## Sr3MgSnO6 (R-3c)
DFT-PBEsol results
crystallographic density Dx: 5.40 g/cm³

## BaSrO2 (P4/mmm)
DFT-r2SCAN results
Wulff-shape surface energy Σγ_hkl A_hkl/ΣA_hkl: 0.39 J/m²
fraction of the Wulff shape covered by the predominant {hkl} family: 61 %
particle flatness (Wulff model): 1.29
particle elongation (Gibbs–Wulff construction): 1
degree of sphericity of the equilibrium crystal habit: 0.80
formation energy of a 5 nm nanoparticle: -2.767 eV atom⁻¹

## K2Cu10S7 (C2)
DFT-r2SCAN results
crystallographic density Dx: 4.71 g/cm³
ΔE vs. competing phases: 19 meV/atom
E_coh: 3.69 eV atom⁻¹
DOS at EF: 0.41 per eV per atom

## LaMgSnSb (P4/nmm)
r2SCAN+rVV10 results
crystallographic density Dx: 6.04 g/cm³
ΔE vs. competing phases: 61 meV/atom
E_coh: 3.86 eV atom⁻¹
DOS at EF: 0.26 per eV per atom

## sodium-doped Cu2O with a dopant concentration of 10^19.9 cm⁻³, annealed at 600 °C after growth at 875 °C, an anion share of 1 and a hydrogen partial pressure of 10^−2 bar
r2SCAN results
remark: hydrogen from H2 or its compound with the anion, whichever gives it the lower chemical potential
acceptor binding energy: 0.145 eV
log10 of the compensating charge density in e/cm³: 16.07

## LaRu3B2 (P6/mmm)
DFT-r2SCAN results
crystallographic density Dx: 9.46 g/cm³
ΔE vs. competing phases: 51 meV/atom
E_coh: 6.30 eV atom⁻¹
DOS at EF: 0.65 per eV per atom

## spinel ZnGa2O4 (Fd-3m)
the study of doping limits (r2SCAN, against HSE06's band edges) results
n-type doping limit below the CBM: -0.50 eV
VBM-referenced Fermi energy at the hole-doping limit: 2.05 eV

## CdI2-type PtO2
r2SCAN+rVV10 results
ΔHf: -0.60 eV atom⁻¹
lab value: PtO2 (phase not stated): formation enthalpy = -133.3 kJ/mol